Simulation summary

formula & space group & system & theory & remark & result \\
\hline
MnGe$_{4}$Se$_{2}$Te$_{3}$ & No. 107 & +2% uniaxial strain along [001] & SevenNet-l3i5 (machine-learned potential) & - & energy relative to the unstrained structure 1.392 meV per atom; σ$_{uniaxial}$ (tensile > 0) 0.852 GPa \\
Ga$_{2}$AlN$_{2}$Sb & No. 156 & - & PET-MAD-S 1.6 (machine-learned potential) & doubtful: the cell is unstable against strain in DFT & elastic tensor component C$_{44}$ 7.57 GPa; VRH Poisson's ratio 0.329 \\